Simulation summary

Crystal & Symmetry & System & Theory & Remark & Result \\
\hline
bare W(110) & - & reaction [C2H3O2]* + Hf(NEtMe)4 → NEtMe* + [C2H3O2]Hf(NEtMe)3* (Hf(NEtMe)4 = tetrakis(ethylmethylamido)hafnium) at a full inhibitor layer of acetic acid (bound by AcOH → C2H3O2* + ½ H2; 7.4 per nm²), 1.48 nm² cell, gas at 10 Pa & transition-state theory on optB88-vdW//r2SCAN+rVV10 & not checked against measurements; a surface atom is drawn up, over an unknown barrier; from a constrained structure, not a true saddle; with estimated vibrations & common logarithm of the forward reaction rate coefficient (per second, from the adsorbed state) at 250 °C -66.6 \\
gas-phase reaction [InH2I]2 → 2 InH2I & - & - & a collision-limit estimate on r2SCAN-D4//PBE0-D3(BJ) & not checked against measurements & maximum possible log10 k∞ at 200 °C, k∞ in s⁻¹ 5.6; maximum possible log10 k∞ at 300 °C, k∞ in s⁻¹ 7.8; maximum possible log10 k∞ at 400 °C, k∞ in s⁻¹ 9.3 \\
B_Rh in the outermost atomic layer of Rh(110) & - & B moves off-site on relaxation & rev-vdW-DF2 & this method missed its lab check on pure metals & substitution energy of B for Rh (B referenced to gas-phase BH3 minus 3/2 H2, Rh to solid Rh) -1.44 eV; segregation energy ΔE_seg referenced to a like site 5.2 Å beneath the surface (negative values favour this site) -1.37 eV \\
decomposition of surface-bound CH3C(C)C(C)CH2 to surface-bound CH2C(C)C(C)CH2 and hydrogen adatom on Ru(0001) & - & - & harmonic transition-state theory on RPBE//rev-vdW-DF2 & - & log10(k_f/s⁻¹) at 200 °C 2.4; log10(k_f/s⁻¹) at 300 °C 4.2; log10(k_f/s⁻¹) at 400 °C 5.5; log10 of the reverse rate constant in s⁻¹ at 300 °C, per site at unit coverages 5.8 \\
3C-SiC & F-43m & K on Si's site, charge +1, 2 unpaired electrons, no free-carrier scattering, 1e20 defects/cm³ & HSE06 (partly with r2SCAN force constants) + T-matrix and Boltzmann transport & the same calculation in r2SCAN missed its lab check on dopants that give free carriers; the defect's scattering is probably a little low; leaves out scattering by the defect's spin or reorientation; may not be converged in the phonon mesh & κ_L (300 K, boundary MFP 20 nm) 29.6 W/mK; κ_L (300 K, boundary MFP 100 nm) 63.2 W/mK; κ_L (300 K, boundary MFP 1000 nm) 102 W/mK \\
gaseous YCl2(NEtMe) & - & name: dichloro(ethylmethylamido)yttrium & binary-encounter-Bethe (BEB) theory on Hartree-Fock orbitals with an ωB97M-V threshold & not checked against measurements; Hartree-Fock's electronic state may differ from DFT's & total EI cross section (70 eV) 20.4 Å²; total EI cross section (100 eV) 19.8 Å²; total EI cross section (200 eV) 15.6 Å²; total EI cross section (500 eV) 9.09 Å²; total EI cross section (1000 eV) 5.49 Å² \\
cubic iridium (Ir) & Fm-3m & free-standing (100) slab, 0.96 nm thick,, 5 monolayers & PBEsol on rescaled r2SCAN geometries & - & N(E_F) 0.920 states/(eV atom) \\
SiO2(101) (α-cristobalite, single SiOH: 4.9 nm⁻²) & - & N atom (in C10H25HfN2O; bonded to 2 C and Hf; one of 2 alike) of the adsorbed product of the step O-Hf(NEtMe)3* + tBuOH → O-Hf(NEtMe)2(OtBu)* + HNEtMe (earlier: Hf(NEtMe)4 binds at O-H and loses NEtMe as HNEtMe), at a coverage of 0.61/nm² & PBEsol ΔSCF on r2SCAN+rVV10 geometries & its lab check passed, but had no case like this; the product may have lower forms & nitrogen 1s ionisation energy referred to the adsorbate-free surface's vacuum level after calibration against a single measured line 402.80 eV \\
interfacial P in the Rh(111)/N-TiN(111) coincidence interface (N-terminated TiN) & - & area per solute 1.00 nm², supercell with 16:13 surface cells, rotation angle 13.9°, in-plane strains in TiN of -0.4% and -0.4% & r2SCAN & not checked against measurements; an idealized interface, with no sites tried inside the TiN; the host has moments that may be an artifact & E_seg^FS, solute from a bulk substitutional site in Rh to the TiN fracture surface (negative = binding) -1.32 eV \\
gaseous Y(SH)2 & - & name: bis(sulfanyl)yttrium & binary-encounter-Bethe (BEB) theory on Hartree-Fock orbitals with an ωB97M-V threshold & not checked against measurements; Hartree-Fock's electronic state may differ from DFT's & maximum total ionisation cross section by electron impact 13.4 Å²; position of the maximum in the electron ionisation cross-section 56 eV \\
bare (100) face of MgO & - & O atom (bonded to H and C, and to Mg of the surface) of intact adsorbed HCOOH, at a coverage of 0.71/nm² & HSE06 ΔSCF on r2SCAN+rVV10 geometries & not checked against measurements; at best metastable, as a reacted form is lower & O 1s binding energy shift relative to O bonded to H and C in gas-phase HCOOH -3.61 eV \\
SiCl3⁻ loss from CH2(SiCl3)2⁻ to form SiCl3CH2 in the gas phase & - & parent molecule: bis(trichlorosilyl)methane & ωB97M-V//ωB97X-D3(BJ) & not checked against measurements & 0 K dissociation energy 1.64 eV \\